Simulation summary

* Rb₄SeTe [R3̄m, rhombohedral], (112̄0) biaxial strain, ε = -2.4%: evGW0@r2SCAN theoretical smallest direct gap 3.746 eV
* ScYN₂ [Pmmn, orthorhombic], constrained to the ScInN₂ lattice: r2SCAN+rVV10 theoretical smallest direct gap 0.222 eV
* LuSi₂NbO₈ [I4̄m2, tetragonal]: hybrid DFT (HSE06) theoretical smallest direct gap 4.463 eV
* Ba₂AgSbO₆ [I4/m, tetragonal]: HISS theoretical smallest direct gap 2.920 eV
* In₂SnI₄ [C2/m, monoclinic], under 2 GPa: MS-B86bl theoretical smallest direct gap 0.716 eV
* Sn₂AlNbO₆ [Pmm2, orthorhombic], constrained to the Pb₂AlNbO₆ lattice: HSE12 theoretical smallest direct gap 2.636 eV
* RbKCl₂ [Fm3̄m, cubic]: SOGGA theoretical smallest direct gap 5.082 eV
* Na₂InScS₄ [P3̄m1, trigonal]: LAK theoretical smallest direct gap 2.823 eV